Simulation summary

1. wurtzite AlN, boron–germanium defect pair (B_Al–Ge_Al), charge 0, spin 1/2, about C1 symmetry, nucleus: Al with 4 N at 1.88 to 1.89 Å, 3.18 Å from the atom with the most spin: r2SCAN on HSE06 geometries (remark: this charge is never the stable one) ²⁷Al quadrupolar coupling constant 1.52 MHz, local spin population from Voronoi analysis 0.009 electrons
2. alpha-Al2O3, chlorine–fluorine defect pair (Cl_O–F_O), charge -1, spin 1/2, about C1 symmetry, nucleus: Al with 5 O at 1.83 to 2.14 Å, 2.48 Å from the atom with the most spin: HSE06 (remark: this charge is never the stable one) ²⁷Al quadrupolar coupling constant -13.2 MHz, EFG asymmetry (V_xx − V_yy)/V_zz 0.60, local spin population from Voronoi analysis 0.153 electrons, integrated s spin density inside the atomic PAW sphere 0.044 electrons, spin-up minus spin-down p occupation in the atom's PAW sphere 0.038 electrons, atomic d spin population ρ_d (PAW sphere) 0.010 electrons